Computed values

formula  case  functional  remark  VBM depth below vacuum [eV]
ReNbS2Te2  nanosheet, biaxial strain ε_∥ = +3.6%  PBEsol  doubtful  4.32
MoTe4Br  sheet, +2% uniaxial strain in its plane, at right angles to a shortest lattice vector  PBE  -  4.94